Calculated properties

tetragonal Ca3Ag2Sn [P4/mmm, No. 123], 119Sn Mössbauer spectrum by r2SCAN -> δ(Sn) relative to CaSnO3 or SnO2 2.20 mm/s, quadrupole splitting (QS) at the Sn site 1.34 mm/s, EFG V_zz (Sn) -16.2 ×10²¹ V/m², asymmetry parameter of the electric field gradient at Sn 0.00
orthorhombic LaTi2Sn [Cmcm, No. 63], 119Sn Mössbauer spectrum by r2SCAN -> δ(Sn) relative to CaSnO3 or SnO2 1.82 mm/s, quadrupole splitting (QS) at the Sn site -0.48 mm/s, EFG V_zz (Sn) 5.76 ×10²¹ V/m², asymmetry parameter of the electric field gradient at Sn 0.07